Calculated properties

Formula & Symmetry & System & Theory & Remark & Valence band maximum below the vacuum level [eV] & experimental value \\
\hline
monoclinic Sb4Se3Te3 & No. 6 & nanosheet, 1 layer thick & r2SCAN+D3(BJ) & doubtful & 5.6 & - \\
theta-alumina(100) surface & - & 11.5-Å-thick slab & DFT (LDA) & - & 7.3 & - \\
SnGeO4 & P-421m & (100) surface, 4.6 Å film & DFT (LDA) & - & 8.5 & - \\
rhombohedral Zn2SeTe(11-20) surface & No. 160 & 6.2-Å-thick slab & HSE06@PBE & - & 5.9 & - \\
tetragonal AgNaCl2(110) surface & No. 123 & 8.3-Å-thick slab & DFT (LDA) & - & 5.3 & - \\
cubic SrF2 & Fm-3m & (111) surface, 13.3 Å film & DFT-PBEsol & - & 7.7 & SrF2 (Fm-3m): ionisation energy = 10.96 eV (printed as work function, Fermi energy plus half the gap) \\
Mg3Zn2CdO6 & P31m & (10-10) surface, 14.9 Å film & PBE+D3 & - & 5.9 & - \\
rhombohedral AlInNSb(11-20) surface & No. 160 & 3.8-Å-thick slab & DFT (LDA) & - & 5.5 & - \\
tetragonal SnTiSr2O6(100) surface & No. 87 & 8.4-Å-thick slab & DFT-PBEsol & - & 6.2 & - \\
GeO2 (germanium dioxide) & - & film, in (001) orientation,, thickness t ≈ 7 Å & HSE06@PBE & - & 8.5 & - \\
monoclinic Ga4GeS8(110) surface & No. 12 & 3.5-Å-thick slab & DFT-r2SCAN & doubtful: the cells may differ in a second way, such as a distortion that only some of them made, so their differences needn't come from the stated change & 6.6 & - \\
Cr2BrCl5 & - & nanosheet & HSEsol & doubtful & 8.0 & - \\
trigonal Cd2SrAs2(10-11) surface & No. 164 & 6.8-Å-thick slab & HSE06@PBE & - & 4.2 & - \\
W2MoS6 & - & nanosheet & DFT-r2SCAN & - & 6.0 & - \\
monoclinic Ga3Te2Se & No. 12 & nanosheet, 1 layer thick & MS2 & - & 5.3 & - \\
BiSbSe2Te & - & nanosheet & HSE03 & doubtful & 5.8 & - \\